Compound  Case  Method  Result
the gas-phase ligand exchange SiF(CH3)3 + Al(CH3)3 → Si(CH3)4 + Al(CH3)2F  -  ωB97X-D3(BJ)  internuclear separation of the reacting Si–F bond in the first reactant 1.62 Å; Mayer bond order (MBO) of the reactive Si–F bond in the first reactant 1.07; first reactant's Hirshfeld charge on silicon 0.45 e; length of the reacting Al–C bond in the second reactant 1.96 Å; Mayer bond index for the Al-C bond that reacts in the second reactant 1.05; Hirshfeld charge at the Al center of the second reactant 0.59 e
transition state in the aqueous cleavage of the Si-F bond of Si(SiH3)3-F (a cluster model of silicon after a halogen's etch) by acid hydrolysis with H3O⁺  6 further explicit waters, etchant at 1 mol/L, direct path with no adduct; at this point: Si-O forms, Si-F breaks and 2 H transfers  B3LYP-D4/C-PCM  Si–F distance to the leaving group 2.007 Å; imaginary-mode frequency νi (magnitude) 424 1/cm; forming Si–O bond distance 1.857 Å; forming bond–leaving group bond angle 177 deg
the gas-phase ligand exchange SiF4 + SiCl4 → SiClF3 + SiCl3F  -  ωB97X-D3(BJ)  internuclear separation of the reacting Si–F bond in the first reactant 1.57 Å; Mayer bond order (MBO) of the reactive Si–F bond in the first reactant 1.20; first reactant's Hirshfeld charge on silicon 0.69 e; length of the reacting Si–Cl bond in the second reactant 2.02 Å; Mayer bond index for the Si-Cl bond that reacts in the second reactant 1.25; Hirshfeld charge at the Si center of the second reactant 0.34 e
exit-channel complex of the gas-phase TaHF4 + SiH4 → TaH2F3 + SiH3F ligand exchange  multiplicity: singlet  ωB97X-D3(BJ)  Si–F separation for the bond created by the reaction 1.65 Å; Mayer bond index of the Si-F bond that the reaction creates 0.88